PBE+D3(BJ) gives Sb substituting for Sn in ZrSnS2Se2 (P3m1) (1 in 4) an a of 3.711 Å, a c lattice constant of 11.89 Å, an average of the 6 shortest interatomic distances from the doping site of 2.651 Å and a change in cell volume per atom of 0.367 %.
DFT-PBEsol predicts that eta-AuSn4 (Ccce) has an E_f of -0.12 eV/atom. As measured, AuSn4 (η, PtSn4 type, Aea2) has a formation enthalpy of -39.5 kJ/mol.